- InAlP2 (P-4m2) with Si on 3.12% of the Al sites (3.4×10²⁰ cm⁻³), ordered alloy, periodic array of neutral dopants, at the undoped r2SCAN lattice, no spin-orbit coupling: r²SCAN (remark: not checked against measurements) EF − EC (rigid-band approximation, undoped host at the same electron concentration) 0.182 eV, Fermi-level density of states N(EF) for the same number of electrons in rigid host bands 3.5e+21 per eV per cm³
- tetragonal ordered Mg0.5Zn0.5Se (space group No. 115), As_{Zn} defect, an ordered alloy: r²SCAN+rVV10 number of unpaired electrons in the +2 charge state 1, number of unpaired electrons in the +1 charge state 0.0, number of unpaired electrons in the 0 charge state 1, number of unpaired electrons in the -1 charge state 0.0, m_loc(As), q = +2, PAW-sphere projection 0.08 Bohr magnetons, m_loc(As), q = 0, PAW-sphere projection 0.33 Bohr magnetons
- adsorbed SiCl4 on tetragonal WSi2(112) (Si termination, 14.5 F/nm² preadsorbed), 1.24 nm² cell: RPBE//rev-vdW-DF2 (remark: the same calculation in rev-vdW-DF2 missed its lab check on clean surfaces; the surface itself rearranges; the layer rearranges into a lower form than its reference; the layer has a lower arrangement that the search missed; may include a further rebuilding of the surface) Ead (negative = bound) 0.18 eV, change in adsorption energy relative to the clean surface (positive = weaker binding) -0.05 eV
- orthorhombic NiSi (space group No. 62), freestanding (001) thin film (t = 1.11 nm), 16 atomic layers, both faces Si-terminated and cut 0.59 Å above the next Ni layer, with 5.9 N atoms/nm² adsorbed in an ordered layer on the top face: r²SCAN DOS(EF) normalised by the number of atoms in the conductor 0.440 states/(eV atom)